Computed values

PBE+D3(BJ) run on VPtSSe3 (P3m1), +4.5% shear strain between [1-100] and [0001] finished: calculated band gap = 0.00 eV
AM05 run on rock-salt MgS finished: calculated direct gap E_g,dir = 3.732 eV
DFT (PBE) run on LiZnPO4 (#82), +2% uniaxial strain along [001], other dimensions held finished: electron effective mass m* = 0.53 mₑ
DFT (PBEsol) run on FeCoMn2 (#225) finished: density = 8.595 g/cc, mean nearest-neighbour distance = 2.416 Å, unit cell dimension a = 5.579 Å, average of the 8 shortest interatomic distances from the Mn site = 2.416 Å
DFT (PBEsol) run on InGaAl2O6 (R3), at 5 GPa finished: volume = 9.6 Å3/atom
MEAM (force field) run on CoCu (#25) finished: shear modulus (VRH average) = 66.77 GPa, Young's modulus (Voigt–Reuss–Hill average) = 176.9 GPa, ν_VRH = 0.325, polycrystalline P-wave velocity = 5.424 km/s, v_t (polycrystal) = 2.764 km/s, Debye temperature Θ_D from the average sound velocity = 406.9 K
DFT-LDA run on LaAlInN3 (P3m1) finished: hole conductivity effective mass (directional harmonic mean) = 0.646 mₑ
DFT (PBEsol) run on ordered Mg0.5Zn0.5O (#26), -0.8% uniaxial strain along [100] (remark: doubtful) finished: hole conductivity effective mass (directional harmonic mean) = 1.010 mₑ